First-principles data

[DFT (r2SCAN)] Ba2Ca3Ag2(110) slab (C2/m, No. 12), thickness t = 8.4 Å: mean nearest-neighbour (NN) spacing = 3.160 Å, slab thickness d between the centres of the outermost atoms = 6.672 Å, shortest interatomic distance = 3.073 Å
[DFT (r2SCAN)] Mg2IrSi2(100) slab (P4/mbm, No. 127), thickness t = 15.5 Å: mean nearest-neighbour (NN) spacing = 2.482 Å, slab thickness d between the centres of the outermost atoms = 14.36 Å, shortest interatomic distance = 2.305 Å
[DFT (r2SCAN)] Hf2GaC(11-20) slab (R-3m, No. 166), thickness t = 4.9 Å: mean nearest-neighbour (NN) spacing = 2.341 Å, slab thickness d between the centres of the outermost atoms = 3.089 Å, shortest interatomic distance = 2.154 Å
[DFT (r2SCAN)] TiCoGe2(100) slab (P4/nmm, No. 129), thickness t = 9.2 Å: mean nearest-neighbour (NN) spacing = 2.446 Å, slab thickness d between the centres of the outermost atoms = 7.870 Å, shortest interatomic distance = 2.250 Å
[DFT (r2SCAN)] VHf3NbC5(010) slab (Imm2, No. 44), thickness t = 6.7 Å: mean nearest-neighbour (NN) spacing = 2.191 Å, slab thickness d between the centres of the outermost atoms = 4.604 Å, shortest interatomic distance = 1.998 Å
[DFT (r2SCAN)] YRh2Bi2(010) slab (Pmmn, No. 59), thickness t = 7.1 Å: mean nearest-neighbour (NN) spacing = 2.804 Å, slab thickness d between the centres of the outermost atoms = 5.004 Å, shortest interatomic distance = 2.666 Å
[rVV10] MoVSeTe3 (C2/m, No. 12), two-dimensional (2D) nanosheet, 2-layer stack: mean nearest-neighbour (NN) spacing = 2.619 Å, z_max − z_min of the atomic positions = 10.49 Å, average spacing between neighboring layers = 6.762 Å
[DFT-PBEsol] Zr2VN3(010) slab (Immm, No. 71), thickness t = 6.7 Å: mean nearest-neighbour (NN) spacing = 2.124 Å, slab thickness d between the centres of the outermost atoms = 4.614 Å, shortest interatomic distance = 1.925 Å
[DFT-PBEsol] WMoCr, (100)-oriented film, thickness: approx. 9 Å, indexing: ordered cell, substitution: Fe for outermost Cr: mean nearest-neighbour (NN) spacing = 2.507 Å, z_max − z_min of the atomic positions = 7.528 Å, dNN between a substituted site and the rest of the film = 2.379 Å
[DFT (r2SCAN)] zhangpeishanite (BaFCl), (100) face, thickness t = 8.7 Å: mean nearest-neighbour (NN) spacing = 2.751 Å, slab thickness d between the centres of the outermost atoms = 6.654 Å, shortest interatomic distance = 2.527 Å
[DFT-PBEsol] Pt2Cu, (001)-oriented film, roughly 11 Å in thickness, outermost Pt sites occupied by Al: mean nearest-neighbour (NN) spacing = 2.589 Å, z_max − z_min of the atomic positions = 8.999 Å, dNN between a substituted site and the rest of the film = 2.572 Å
[DFT-PBEsol] NaHgPS4(100) slab (I-4, No. 82), thickness t = 6.3 Å: mean nearest-neighbour (NN) spacing = 2.196 Å, slab thickness d between the centres of the outermost atoms = 5.285 Å, shortest interatomic distance = 1.981 Å
[DFT (r2SCAN)] Mg2ScSn3 (Cmmm), (010) surface, 21.4 Å film: mean nearest-neighbour (NN) spacing = 3.089 Å, slab thickness d between the centres of the outermost atoms = 19.03 Å, shortest interatomic distance = 3.089 Å
[DFT (r2SCAN)] Ru5Pt4(110) slab (I4/mmm, No. 139), thickness t = 11.5 Å: mean nearest-neighbour (NN) spacing = 2.608 Å, slab thickness d between the centres of the outermost atoms = 9.449 Å, shortest interatomic distance = 2.548 Å
[DFT-PBEsol] MgInSnBi, (110)-oriented film, thickness: approx. 7 Å, indexing: ordered cell, substitution: Cd for outermost In: mean nearest-neighbour (NN) spacing = 3.152 Å, z_max − z_min of the atomic positions = 4.769 Å, dNN between a substituted site and the rest of the film = 3.193 Å
[DFT (r2SCAN)] TiAl8 (I4/mmm), (001) surface, 7.8 Å film: mean nearest-neighbour (NN) spacing = 2.763 Å, slab thickness d between the centres of the outermost atoms = 6.008 Å, shortest interatomic distance = 2.710 Å